{"formula": "In2GaN3", "sg": "P-3m1", "case": "biaxially strained by +3% in the (0001) plane, cell otherwise fixed", "xc": "GFN1-xTB (tight binding)", "remark": "without LO-TO splitting", "top zone-centre optical mode [cm^-1]": 322}